| crystal | symmetry | case | theory | remark | result |
|---|---|---|---|---|---|
| ScTi3Ni8 | R3m | - | DFT-r2SCAN | - | volume per atom 12.5 Å³ per atom |
| MgZn3Te4 | P3m1 | (11-20) surface, 8.7 Å film | DFT-PBEsol | - | surface energy γ 0.28 J/m^2 |
| monoclinic Zr2Cu4Te5S | Cm | - | DFT-r2SCAN | - | crystallographic density D_x 6.249 g/cc; mean nearest-neighbour (NN) spacing 2.540 angstrom; length of lattice vector a 20.09 angstrom; unit-cell parameter b 4.052 angstrom; cell length c 7.310 angstrom; β angle of the conventional unit cell 98.75 ° |
| cubic SrNaAs | F-43m | (110) slab, slab thickness = 12.6 Å | MACE-MPA-0 (machine-learned potential) | - | surface energy γ 0.51 J/m^2 |
| tetragonal Bi2Fe | I4/mcm | (101) slab, slab thickness = 10.9 Å | WC | - | WF 3.93 eV |
| orthorhombic Hf3N2O3 | Cmc2_1 | S(N) (3-fold site), 1 out of 8 | DFT-HSE06 | doubtful: it includes the strain energy of another functional's geometry | ΔE_sub 2.32 eV |
| tetragonal MoTi4N4 | I4/m | (100) slab, slab thickness = 6.6 Å | DFT-PBEsol | - | WF 3.07 eV |
| tetragonal Zn4VTi | P4/mmm | (110) slab, slab thickness = 5.8 Å | DFT-HSE06 | doubtful: it includes the strain energy of another functional's geometry | surface energy γ 1.67 J/m^2 |